First-principles data

At the rev-vdW-DF2 level, Mo(HBr)(NH)Br3/β-Mo2N(001) (mixed Mo/N termination) shows an intra-adsorbate N–H bond length of 1.03 angstrom.